Calculated properties

Q: What does hybrid DFT (HSE06) give for a (101̄0) slab of Zr₆RuIn (R3̄) (11.7 Å film)?
A: The DOS within ~0.2 eV of EF is 0.824 states/eV per atom.

Task: estimate the DFT (PBEsol) result for the (0001) surface of Ag4CuS2 (R-3m) (14.2 Å film) (remark: doubtful: the average over energy may be far from the value at the Fermi level itself, and can even change the other way).
Answer: DOS within ~0.2 eV of EF 0.364 states/eV per atom

Q: What does r²SCAN+D3(BJ) give for Ba4AsP (P4/mmm)?
A: The DOS within ~0.2 eV of EF is 0.604 states/eV per atom.

Q: What does BEEF-vdW give for a (1 0 1) slab of Ba₅CaMg₄ (P4/mmm) (12.6 Å film) (remark: doubtful)?
A: The DOS within ~0.2 eV of EF is 1.269 states/eV per atom.

Q: What does DFT (PBEsol) give for RhSn₂ (I4/mcm)?
A: The DOS within ~0.2 eV of EF is 0.393 states/eV per atom.

Task: estimate the DFT (PBEsol) result for a (101̄0) slab of CaPt₂In (P6₃/mmc) (3.9 Å film) (remark: doubtful).
Answer: DOS within ~0.2 eV of EF 0.606 states/eV per atom

Task: estimate the DFT-LDA result for a (101̄0)-oriented film of ZrAuIn (about 12 Å thick (on the ordered crystal's own axes)).
Answer: DOS within ~0.2 eV of EF 0.832 states/eV per atom

Task: estimate the DFT (PBEsol) result for the (110) surface of WPt2Cu (P4/mmm) (3.9 Å film).
Answer: DOS within ~0.2 eV of EF 0.847 states/eV per atom